Simulation summary

Ca₁₅Ti₁₅Ru₂O₄₈ (space group P1, no. 1), (010) facet | DFT (r2SCAN) (remark: may be polar) | specific surface energy: 1.17 J/m²
Sr4La5In5Ta2O24 (space group P-1), (001) surface | DFT (r2SCAN) | specific surface energy: 1.10 J/m²